Relaxed structures from a DFT study of a free-standing (011) film of 6 cation layers cut from polar orthorhombic (Pca21) HfO2; polar axis c, 1×2 cell, with 1 × (O²⁻ added on the positive face and O²⁻ taken off on the negative face) per 74 Å² cell

They can include metastable forms, forms that only their symmetry keeps from distorting, and reference structures, such as a clean host or a free molecule. Many lattices were held, and may come from another functional. Learned potentials proposed many of the starting structures, and made any amorphous part.

A film (24 Hf and 48 O atoms), relaxed in r2SCAN+rVV10:
72
Lattice="5.2247 0 0 0 14.2169 0 0 0 24.4" pbc="T T F"
O 0.09 5.405 7.014
O 4.037 1.636 7.515
O 4.002 8.77 7.691
O 1.295 8.854 7.792
O 1.318 1.987 7.887
Hf 5.06 3.543 7.922
Hf 0.047 7.16 7.94
Hf 0.187 0.291 8.116
O 0.881 12.481 8.074
O 3.558 11.542 8.203
Hf 0.012 10.478 8.301
O 3.166 3.936 8.476
O 3.861 6.82 9.347
Hf 2.723 8.704 9.334
Hf 2.826 1.796 9.382
O 3.932 14.035 9.398
O 0.533 4.545 9.462
O 1.283 7.084 9.593
Hf 2.457 12.466 9.565
O 1.381 0.193 9.754
Hf 2.44 5.202 9.845
O 4.752 2.271 9.924
O 1.588 10.495 9.868
O 4.395 9.782 10
O 2.178 3.145 10.756
O 3.834 12.203 11.213
O 3.905 5.13 11.277
Hf 0.239 3.513 11.369
Hf 5.031 6.968 11.372
Hf 5.018 14.145 11.364
O 3.211 8.009 11.503
O 1.232 12.525 11.477
O 3.201 0.795 11.618
O 1.318 5.491 11.64
Hf 0.149 10.683 11.6
O 0.698 8.657 12.007
O 0.62 1.509 12.272
O 3.995 3.296 12.934
O 3.97 10.405 13.048
Hf 2.82 5.245 13.104
Hf 2.773 12.356 13.089
Hf 2.44 1.718 13.169
Hf 2.435 8.79 13.221
O 1.392 3.632 13.325
O 1.428 10.708 13.266
O 4.587 6.373 13.36
O 4.561 13.47 13.363
O 1.917 6.836 13.936
O 1.949 14.021 13.993
Hf 5.09 3.419 14.663
O 3.833 8.549 14.757
O 3.822 1.691 14.943
O 3.389 4.584 15.016
Hf 4.996 10.409 15.019
O 3.29 11.717 15.038
O 1.261 8.92 15.095
Hf 0.064 14.141 15.182
O 1.108 1.861 15.251
Hf 0.158 7.046 15.251
O 0.652 12.182 15.556
O 0.725 4.955 15.682
Hf 2.607 1.455 16.582
Hf 2.513 5.235 16.649
Hf 2.76 8.722 16.594
Hf 2.335 12.309 16.648
O 3.81 13.955 16.649
O 3.925 6.741 16.681
O 4.508 9.739 16.778
O 1.486 7.06 16.911
O 1.32 14.177 16.979
O 2.713 3.302 17.386
O 2.103 10.513 17.381
